DFT results

When VS2 [R3m] (-2.4% uniaxial strain along [1-100]) is calculated with HSE06+D3(BJ), the average volume per atom is 16.0 Å³/atom.